Calculations on the gas-phase reaction BMe2(NEt2) → BHMe2 + EtN=CHMe with ωB97M(2)//PBE0-D3(BJ) (remark: not checked against measurements) yield a reaction enthalpy ΔHr at T = 298 K of 210.6 kJ mol⁻¹. Calculations on the reaction MoCl5 → MoCl4* + Cl* at a full inhibitor layer of bis(dimethylamino)dimethylsilane (bound by SiMe2(NMe2)2 → SiC6H17N2* + ½ H2; 1.9 per nm²) on bare (0001) face of ruthenium (1.57 nm² periodic slab, gas held at 10 Pa) with transition-state theory on optB88-vdW//r²SCAN+rVV10 (remark: not checked against measurements; an unconfirmed saddle; the adsorbed precursor is ionized, so this holds only at about one per cell; the inhibitors move aside, over an unknown barrier; with estimated vibrations) yield a common logarithm of the net per-site reaction rate in s⁻¹ at 250 °C, competition from other reactions ignored of 4.1, a common logarithm of the net per-site reaction rate in s⁻¹ at 400 °C, competition from other reactions ignored of 4.1 and a common logarithm of the net per-site reaction rate in s⁻¹ at 550 °C, competition from other reactions ignored of 4.0.